DFT results

crystal; method; remark; result
a single Rh adatom on Rh(111) with Ru in a quarter of its top layer; PBEsol; "not checked against measurements; the added element's arrangement is assumed"; hopping diffusion barrier in the easiest direction 0.480 eV
single Mo adatom on Ta(110) with 0.25 ML Ag substituted into the top layer; r²SCAN+rVV10; "not checked against measurements; the added element's arrangement is assumed"; "hopping diffusion barrier in the easiest direction 1.110 eV; barrier for exchange with a surface atom 0.692 eV"
Mo/Au(111) (single adatom); RPBE; the same calculation in r2SCAN+rVV10 missed its lab check on barriers; "hopping diffusion barrier in the easiest direction 0.044 eV; barrier for exchange with a surface atom 0.320 eV"
individual molybdenum adatom on a two-monolayer pseudomorphic copper film on Co(0001); r²SCAN+rVV10; "not checked against measurements; the added element's arrangement is assumed"; hopping diffusion barrier in the easiest direction 0.009 eV
single Cu adatom on W(110) with 0.25 ML Bi substituted into the top layer; PBEsol; "not checked against measurements; the adatom is metastable, as it's lower once it enters or rearranges the surface; the added element's arrangement is assumed"; hopping diffusion barrier in the easiest direction 0.851 eV
lone gold adatom on monolayer MoS2; HSE06//r²SCAN+rVV10; the same calculation in r2SCAN+rVV10 missed its lab check on barriers; hopping diffusion barrier in the easiest direction 0.070 eV
a single Ir adatom on Ir(111) with Pt in a quarter of its top layer; r²SCAN+rVV10; "not checked against measurements; the added element's arrangement is assumed"; hopping diffusion barrier in the easiest direction 0.893 eV
single Cu adatom on Ru(0001) with 0.25 ML Ga substituted into the top layer; r²SCAN+rVV10; "not checked against measurements; the slab's magnetism may be an artefact; the added element's arrangement is assumed"; hopping diffusion barrier in the easiest direction 0.323 eV
Ta/Ni(111) (single adatom); r²SCAN+rVV10; this method missed its lab check on barriers; hopping diffusion barrier in the easiest direction 0.134 eV
a single Mo adatom on Mo(110) with Co in a quarter of its top layer; PBEsol; "not checked against measurements; the added element's arrangement is assumed"; "hopping diffusion barrier in the easiest direction 1.204 eV; barrier for exchange with a surface atom 0.811 eV"
single Ru adatom on 1 ML pseudomorphic Pd/Cu(111); RPBE; "not checked against measurements; the adatom is metastable, as it's lower once it enters or rearranges the surface; it may sink or react before it hops; the adatom is partly embedded, or the surface buckles under it; the added element's arrangement is assumed"; "hopping diffusion barrier in the easiest direction 0.228 eV; barrier for exchange with a surface atom 0.627 eV"
isolated Rh adatom on the bare NiAl(110) surface; rev-vdW-DF2; the same calculation in r2SCAN+rVV10 missed its lab check on barriers; hopping diffusion barrier in the easiest direction 0.489 eV
single Rh atom adsorbed on the Cl-passivated Si(100)-2×1 surface with one Cl per dimer atom; HSE06//r²SCAN+rVV10; "the same calculation in r2SCAN+rVV10 missed its lab check on barriers; the adatom is metastable, as it's lower once it enters or rearranges the surface; it may sink or react before it hops; it lies within the top layers, so is no ordinary adatom"; "hopping diffusion barrier in the easiest direction 0.536 eV; hopping diffusion barrier in the second easiest direction 1.013 eV"
isolated C adatom on the bare AlN(10-10) surface; PBEsol; the same calculation in r2SCAN+rVV10 missed its lab check on barriers; "hopping diffusion barrier in the easiest direction 1.942 eV; hopping diffusion barrier in the second easiest direction 2.382 eV"
O/Ag(111) (single adatom); RPBE; the same calculation in r2SCAN+rVV10 missed its lab check on barriers; hopping diffusion barrier in the easiest direction 0.303 eV
isolated gold adatom on TiN(111) with NH groups filling all nitrogen sites of the next growth layer; r²SCAN+rVV10; "this method missed its lab check on barriers; an idealized termination"; hopping diffusion barrier in the easiest direction 0.020 eV
single Al adatom on the Al_0.75Ge_0.25 surface alloy on Al(111) (alloyed in the top layer only); PBEsol; "not checked against measurements; the added element's arrangement is assumed"; "hopping diffusion barrier in the easiest direction 0.091 eV; barrier for exchange with a surface atom 0.262 eV"
a single Al adatom on bare NiSi(010), in the setting Pnma, whose b is the shortest axis; RPBE; "the same calculation in r2SCAN+rVV10 missed its lab check on barriers; the thin slab distorts; the surface is metastable, as it has a lower form"; hopping diffusion barrier in the easiest direction 0.823 eV
isolated H adatom on the bare GaN(10-10) surface; HSE06//r²SCAN+rVV10; the same calculation in r2SCAN+rVV10 missed its lab check on barriers; "hopping diffusion barrier in the easiest direction 2.160 eV; hopping diffusion barrier in the second easiest direction 2.719 eV"